Simulation summary

Within PBE, the (001) facet of orthorhombic platinum silicide (d_slab = 11.8 Å) (remark: doubtful: it includes the strain energy of another functional's geometry) is found to have an E_surf of 1.49 J m-2. Within MACE-MPA-0 (machine-learned potential), the neutral point defect Vac_Al (site 3 of 7) in Al₇AsP₆ (Cm) (42-atom simulation cell, with respect to the elemental phases) is found to have a defect formation energy of 3.57 eV. The (110) facet of ordered Ge₀.₅Si₀.₅O₂ (C222₁) (d_slab = 15.0 Å) was studied in LDA, where its ionization potential equals 8.55 eV. Within RPBE, a (001) film of CuAl5 (about 13 Å thick ({111} on the underlying cubic axes), with Ga for the outermost Al) (remark: doubtful) is found to have a DOS within ~0.2 eV of EF of 0.337 states/eV per atom. Within rev-vdW-DF2, Al7SnSe6S2 (Cm) (far pair) (remark: doubtful: it includes the strain energy of another functional's geometry) is found to have an E(pair) − E(isolated defects) of -0.012 eV. MoO₁₀TiV₂ (P4mm) was studied in PBE, where its formation energy per atom equals -2.36 eV per atom. Within PBE, a (110) film of Nb (niobium) (~12 Å thick, outermost Nb replaced by Fe) is found to have a mean nearest-neighbour (NN) spacing of 2.594 angstrom, a thickness t measured between outermost atomic centres of 8.546 angstrom and a nearest-neighbour separation between a substitutional atom and the host film of 2.527 angstrom. Within PET-MAD-S 1.6 (machine-learned potential), ordered Hf₀.₅Zr₀.₅Si (Pmc2₁) is found to have an isotropic shear modulus μ (Hill approximation) of 89.84 GPa and a Hill-averaged Young's modulus of 220.2 GPa. Within PBEsol, Cd₄O₈SiSn (P2/m) is found to have a formation energy per atom of -1.56 eV per atom. Within PBE, the (11-20) facet of InNTiZr (P-6m2) (d_slab = 4.8 Å) is found to have a DOS within ~0.2 eV of EF of 0.531 states/eV per atom. The (001) facet of AuCuSn₂ (Pnnm) (d_slab = 4.3 Å) was studied in PBEsol, where its work function Φ equals 4.47 eV. Within MACE-MPA-0 (machine-learned potential), GeN₄Sn₂ (P2₁/m) (remark: without LO-TO splitting) is found to have a maximum zone-center phonon frequency (no LO-TO splitting) of 747 cm-1. Within PBE, Pt2Si (I4/mmm) is found to have a DOS within ~0.2 eV of EF of 0.255 states/eV per atom and an average Fermi velocity of 10.44 10⁵ m/s. The (110) facet of Co₂Pd (I4/mmm) (d_slab = 3.7 Å) was studied in PBE, where its DOS within ~0.2 eV of EF equals 1.278 states/eV per atom, its spin polarization near the Fermi level equals -70.04 % and its largest atomic spin magnetic moment equals 2.008 Bohr magnetons. Within r²SCAN, a (110) film of InAs (indium arsenide) (~9 Å thick, outermost As replaced by Sb) is found to have a theoretical direct gap Eg,dir of 0.953 eV. Within PBE, a neutral S vacancy (next to 3 Cu and 1 Ga) in CuGaS2 (P3m1) (under -4.5% of biaxial strain in the (0001) plane, 36-atom cell) (remark: doubtful: the average over energy may be far from the value at the Fermi level itself, and can even change the other way) is found to have a DOS within ~0.4 eV of EF of 0.126 states/eV per atom.